Calculated properties

formula & symmetry & system & functional & relative DMFT spectral weight of the magnetic ions at the poorer gap edge (taken as 0 for no gap or a gap set by a wide band) [%] \\
\hline
Ni$_4$PdPt & C2/m & double counting: fixed, kelvin: 600 & PBEsol+DMFT at 600 K with a fixed double counting & 0.0 \\
Sr2Ni3 & P-3m1 & double counting: fixed, kelvin: 600 & PBEsol+DMFT at 600 K with a fixed double counting & 0.0 \\
LiFeP & P4/nmm & double counting: fixed, kelvin: 600 & PBEsol+DMFT at 600 K with a fixed double counting & 0.0 \\
YCrFeSi$_2$ & I$\bar{4}$m2 & double counting: fixed, kelvin: 600 & PBEsol+DMFT at 600 K with a fixed double counting & 0.0 \\